Computed values

With HSE, we obtain for the Zr_Al–C_Al center in sapphire (alumina) (charge -1, spin 1/2, about C1 symmetry, nucleus: O with 3 Al at 1.76 to 1.84 Å, 2.49 Å from the atom with the most spin) (remark: this charge is never the stable one) a principal ¹⁷O hyperfine value (smallest in size) of -33.2 MHz, a principal ¹⁷O hyperfine value (middle in size) of -33.2 MHz, a principal ¹⁷O hyperfine value (largest in size) of -54.8 MHz and a core-polarization part of the isotropic ¹⁷O hyperfine coupling of 5.13 MHz.